Computed values

We ran MS2 on FeO6RuSr2 [Fm-3m] and found that its net magnetic moment is 0.8 μB/atom.
When MoPt2Se8V [P2] is calculated with r2SCAN meta-GGA (remark: doubtful), the net magnetic moment is 0.1 μB/atom.
We ran PBEsol+SOC on NaCl-type AmP (110) (film thickness 10.0 Å) and found that its net magnetic moment is 2.8 μB/atom.
We ran DFT (PBEsol) on CuNiRu (010) [Imm2] (film thickness 3.6 Å) and found that its net magnetic moment is 0.5 μB/atom.
When Ca2Mn3O8 [C2/m] is calculated with r²SCAN+rVV10 (remark: not the ground state), the net magnetic moment is 0.7 μB/atom.
When Al4Co2CuRu (100) [I4/mmm] (film thickness 7.9 Å) is calculated with DFT (PBEsol), the net magnetic moment is 0.1 μB/atom.
When a (100)-oriented film of AuTi (thickness ~14 Å, Pt replacing the outermost Au atoms) is calculated with HSE12s (remark: doubtful), the net magnetic moment is 0.7 μB/atom.
We ran DFT (PBEsol) on FeNi4Pt3 (010) [Immm] (film thickness 7.5 Å) and found that its net magnetic moment is 0.9 μB/atom.
When I6Mg2Mn [P-31m] is calculated with DD-RSH-CAM, the net magnetic moment is 0.6 μB/atom.
We ran DFT (PBEsol) on a (001)-oriented film of MoRu6 (film thickness ~12 Å, {210}-oriented with respect to the parent cubic axes, Co in place of the outermost Ru) and found that its net magnetic moment is 0.2 μB/atom.
When CoNi4 (001) [I4/m] (film thickness 6.9 Å) is calculated with r²SCAN+rVV10, the net magnetic moment is 1.0 μB/atom.
We ran r²SCAN+D3(BJ)-ATM on HfO4V (010) [P2/c] (film thickness 10.2 Å) and found that its net magnetic moment is 0.2 μB/atom.